MnRb2Se2 (Ibam) | r²SCAN+rVV10 and HSE06 | maximum polar-mode LO frequency ωLO 237 cm⁻¹
SnSrBa (Pnma) | r²SCAN | maximum polar-mode LO frequency ωLO 130 cm⁻¹
InYSe2 (R-3m) | r²SCAN and r²SCAN+rVV10 | maximum polar-mode LO frequency ωLO 230 cm⁻¹
Hg2As3Br (C2/c) | r²SCAN and r²SCAN+rVV10 | maximum polar-mode LO frequency ωLO 255 cm⁻¹
SnAu2BaSe3S (P1) | r²SCAN and r²SCAN+rVV10 | maximum polar-mode LO frequency ωLO 333 cm⁻¹
SrMo2O4(AsO4)2 (P21/c) | r²SCAN | maximum polar-mode LO frequency ωLO 1001 cm⁻¹
CuScTe2 (R3m) | r²SCAN and r²SCAN+rVV10 | maximum polar-mode LO frequency ωLO 277 cm⁻¹
Ta7NdO19 (P-6c2) | r²SCAN | maximum polar-mode LO frequency ωLO 990 cm⁻¹
double perovskite OsInSr2O6 | r²SCAN and HSE06 | maximum polar-mode LO frequency ωLO 739 cm⁻¹
Sn2MgO3 (Pnma) | r²SCAN | maximum polar-mode LO frequency ωLO 585 cm⁻¹
BiBaO2Cl (Cmcm) | r²SCAN | maximum polar-mode LO frequency ωLO 583 cm⁻¹
NiAs-type MnSe | r²SCAN and HSE06 | maximum polar-mode LO frequency ωLO 237 cm⁻¹
BeHgS2 (Cm) | r²SCAN | maximum polar-mode LO frequency ωLO 591 cm⁻¹
ZnYF5 (C2/c) | r²SCAN | maximum polar-mode LO frequency ωLO 621 cm⁻¹
Cu4HfTe4 (I-42m) | r²SCAN and r²SCAN+rVV10 | maximum polar-mode LO frequency ωLO 221 cm⁻¹
RhScBa3O6 (R-3c) | r²SCAN | maximum polar-mode LO frequency ωLO 597 cm⁻¹